r²SCAN shifted to the HSE06 gap with spin–orbit coupling predicts that BiScS3 (P21/m) has a principal refractive index at 589 nm (25° from a) of 3.06, a refractive index along the b axis at 589 nm of 3.41 and a n at 589 nm along the indicatrix axis 40° from the crystallographic c axis of 3.54. r2SCAN gives ScCo8 (I4/mmm) a DOS at EF of 0.50 per eV per atom. r2SCAN predicts that Ca2Pt3ZnAl4 (P-4m2) has a worst-axis ρ0λ of 27.9 ×10⁻¹⁶ Ω m². r2SCAN gives Pt2AuZn4 (Cmmm) a σ_abs/V for a small spherical nanoparticle in water at λ = 400–700 nm of 21 μm²/μm³ and a σ_abs/V for a small spherical nanoparticle in water at λ = 700–1350 nm of 4.6 μm²/μm³. r²SCAN+rVV10 predicts that Fr2Te2Se3 (C2/m) has an ε2 at 3 eV excluding the intraband (Drude) term of 6.1 and an ε2 at 5 eV excluding the intraband (Drude) term of 2.3. r2SCAN predicts that Sc3PtN (Cmcm) has a computed band gap of 0.00 eV. r2SCAN predicts that Y3Mg3Ag2 (P-62m) has a 11 component of the elastic stiffness tensor in Voigt notation of 73.8 GPa, a 12 component of the elastic stiffness tensor in Voigt notation of 45.5 GPa, a 13 component of the elastic stiffness tensor in Voigt notation of 44.6 GPa, a 33 component of the elastic stiffness tensor in Voigt notation of 65.5 GPa and a 44 component of the elastic stiffness tensor in Voigt notation of 9.7 GPa. r2SCAN predicts that YZnGa3 (C2) has an average partial charge on yttrium by Bader partitioning of 1.64 e, an average partial charge on zinc by Bader partitioning of -0.17 e and an average partial charge on gallium by Bader partitioning of -0.49 e. r2SCAN predicts that Ba2EuNpO6 (P21/c) has a formation energy from the elements of -3.29 eV atom⁻¹. r2SCAN gives Ba2AgZn3 (Fmmm) a L* (CIELAB colour) of 86, a CIELAB a* of -1, a CIELAB b* (+ yellow, − blue) of 6 and a C*ab of 6. r2SCAN gives K2Ca4Si8O21 (P-1) a bulk modulus B of 72 GPa. r2SCAN gives Ta2Nb5W (I4/mmm) an average QTAIM atomic volume of Ta of 18.8 Å³, an average QTAIM atomic volume of Nb of 16.6 Å³ and an average QTAIM atomic volume of W of 21.2 Å³. r²SCAN with spin–orbit coupling gives C18H21N (P-1) a SOC-induced valence-band spin splitting of 0.00 meV, an α (VB spin splitting) of 0.00 eV Å, a CB spin splitting of 0.00 meV and a k-linear conduction-band spin-splitting coefficient of 0.00 eV Å. r²SCAN+rVV10 shifted to the HSE06 gap gives CoPaTe2 (R3m) a computed absorption onset relative to the band gap of 0.43 eV, an optical absorption edge at 10 μm⁻¹ (direct transitions only) of 1.40 eV, an α_direct at λ = 589 nm of 25 per μm and a theoretical maximum power conversion efficiency of a 0.5 μm thick solar cell from direct absorption of 17.3 %. r²SCAN+rVV10 gives RbLi2SeCl (I4mm) an effective mass of electrons of 0.42 m_e. r2SCAN predicts that Ti6GaN (R-3) has an average partial charge on titanium by Bader partitioning of 0.61 e, an average partial charge on gallium by Bader partitioning of -1.58 e and an average partial charge on nitrogen by Bader partitioning of -2.05 e.